DFT results

compound & case & theory & on-site force constant (stiffest axis, with all other atoms held) [eV/Å²] & on-site force constant (middle axis, with all other atoms held) [eV/Å²] & on-site force constant (softest axis, with all other atoms held) [eV/Å²] \\
\hline
Si & Te-C pair (Te_Si–C_Si), charge 0, C3v symmetry, atom: the defect's C, with 3 Si as neighbours & r²SCAN & 22.5 & 21.5 & 4.71 \\